[r²SCAN+rVV10] AmCs8O6 in R-3: m* of holes parallel to the (001) plane = 7.8 m_0
[r2SCAN meta-GGA] Sc4PTeSe2 in P2/m: Sc 3d partial density of states at the Fermi level per eV per Sc atom = 0.85, P 3p partial density of states at the Fermi level per eV per P atom = 0.040, Te 5s partial density of states at the Fermi level per eV per Te atom = 0.004, Te 5p partial density of states at the Fermi level per eV per Te atom = 0.061, Se 4p partial density of states at the Fermi level per eV per Se atom = 0.065